Simulation summary

Task: estimate the r2SCAN+rVV10 result for Ac2SnTe4Se3 in P2_1/m, monoclinic.
Answer: net magnetization 0.00 μB per atom

Task: estimate the r2SCAN+rVV10 result for CsGeBr3 in Amm2, orthorhombic.
Answer: net magnetization 0.00 μB per atom

Task: estimate the DFT-r2SCAN result for TlCl in Fm-3m, cubic.
Answer: net magnetization 0.00 μB per atom

Q: What does r2SCAN+rVV10 give for NaMg2AgP in P4/nmm, tetragonal?
A: The net magnetization is 0.00 μB per atom.